When Si substituting for Ga (site 4 of 5) in In3Ga5Se6S2 (Pm) (1 in 10) is calculated with r2SCAN+D3(BJ) (remark: doubtful), the substitution energy is 1.9 eV.
We ran GGA-PBEsol on IrMnBaAs₂ (I4̄m2) (remark: not the ground state) and found that its bulk modulus is 84 GPa.
We ran r²SCAN on GaPt₆Ba₂As (R3̄m) and found that its V/N is 22 Å³/atom.
When the (101) surface of Ag4Sn (I4/m) (7.1 Å film) is calculated with r²SCAN, the mean nearest-neighbour distance is 2.775 Å, the distance between the top and bottom atomic planes of the slab is 5.913 Å and the minimum interatomic distance is 2.727 Å.
We ran r²SCAN on Co replacing Fe in Fe₂NbBa₃O₉ (P3̄m1) (substitution level 1/4) and found that its substitution energy is 1.4 eV.
When Fe (Fm3̄m) is calculated with vdW-DF-C09, the N(E) within ~0.2 eV of EF is 1.636 states/eV per atom, the average vF is 3.709 10⁵ m/s and the near-EF spin polarization is -5.08 %.
We ran HSEsol on Al replacing Ga in Ga₄GeSb₂Te (I4̄2m) (substitution level 1/16) and found that its computed largest energy gap near the Fermi level is 0.829 eV and its computed HOMO-LUMO energy gap ΔEHL is 0.829 eV.
When a neutral Ga-on-Sb antisite in Ga3AlP3Sb (Pmm2) (32-atom cell) is calculated with r²SCAN, the average outward relaxation of the first-neighbor shell around the defect is -0.115 Å and the greatest distance moved by any host atom is 0.209 Å.
When a neutral vacant Co site in orthorhombic CoLa₂O₄ (28 atoms per supercell) is calculated with BEEF-vdW, the N(E) within ~0.4 eV of EF is 0.292 states/eV per atom, the near-EF spin polarization is -71.35 %, the total spin magnetic moment of the cell is 7 Bohr magnetons and the largest single-site spin moment (m_max) is 2.455 Bohr magnetons.
When Na replacing Sn in SnCu₃ (P6₃/mmc) (substitution level 1/6) is calculated with SG4, the N(E) within ~0.4 eV of EF is 0.275 states/eV per atom.
We ran HISS on SnY₅Se₄(100) (I4/m) (9.2 Å slab) and found that its computed Eg is 0.0 eV.
We ran vdW-DF-cx on the (11-20) surface of La4N2O (R-3m) (7.2 Å film) (remark: doubtful: it includes the strain energy of another functional's geometry) and found that its surface energy is 1.3 J/m^2.
We ran r2SCAN+SOC on Cu₂YSi₂(100) (I4/mmm) (7.9 Å slab) and found that its computed Eg is 0.0 eV.
We ran r2SCAN+rVV10 on Au substituting for W in 2H-WTe2 (P63/mmc) (1 in 8) (remark: doubtful: the moment doesn't fit the electron count, so bands are partly filled on this k-mesh) and found that its total spin magnetic moment of the cell is 0.778 Bohr magnetons and its largest single-site spin moment (m_max) is 0.588 Bohr magnetons.
When a 2D sheet of Sn₂CdO₂Br₂ (C2/m) (1 layer thick) is calculated with HSE (remark: doubtful: it includes the strain energy of another functional's geometry), the ΔHf is -1.1 eV per atom.
We ran GGA-PBEsol on Pt₂Te (P6₃/mmc) and found that its V/N is 19 Å³/atom.
We ran r2SCAN+rVV10 on ZrHf₇C₃N₅ (P3m1) and found that its N(E) within ~0.4 eV of EF is 0.250 states/eV per atom.
When Ni₅PdPtFe (Pmmm) is calculated with GGA-PBEsol, the N(E) within ~0.4 eV of EF is 1.202 states/eV per atom, the near-EF spin polarization is -49.13 % and the largest single-site spin moment (m_max) is 2.954 Bohr magnetons.
We ran GGA-PBEsol on a neutral Ge antisite on the Sn site (site 2 of 4) in Sn₄Ge₃Si₅ (Pmm2) (24 atoms per supercell, pure elements as reference) and found that its formation energy is -0.2 eV.
We ran PET-OMAD-S (machine-learned potential) on a neutral Rh vacancy (4-fold site) in Rh5PdSe8 (I-4m2) (28-atom cell, from the pure elements) and found that its formation energy is 0.6 eV.
When FeRh₂Ti (C2/m) is calculated with r²SCAN (remark: doubtful: it relaxed to a cell whose proportions differ from the given one's by over 8%), the single-crystal elastic constant C13 is 177.4 GPa, the single-crystal elastic constant C33 is 295.2 GPa, the single-crystal elastic constant C44 is 80.72 GPa, the largest single-site spin moment (m_max) is 3.338 Bohr magnetons, the isotropic Poisson ratio (VRH) is 0.341 and the polycrystalline P-wave velocity is 5.810 km/s.
We ran HSE03 on N substituting for O in a sheet of MoTlOCl4 (1 in 4) and found that its computed largest energy gap near the Fermi level is 1.335 eV, its computed HOMO-LUMO energy gap ΔEHL is 1.335 eV, its total spin magnetic moment of the cell is 3 Bohr magnetons and its largest single-site spin moment (m_max) is 0.476 Bohr magnetons.
We ran GGA-PBEsol on Fe₃Li₃Cs₃AsS₅ (P1) (middle pair) (remark: doubtful: the moment doesn't fit the electron count, so bands are partly filled on this k-mesh) and found that its computed HOMO-LUMO energy gap ΔEHL is 0.000 eV.
We ran r2SCAN+rVV10 on W4Sn2Te7SSe4 (P1) and found that its N(E) within ~0.4 eV of EF is 0.342 states/eV per atom.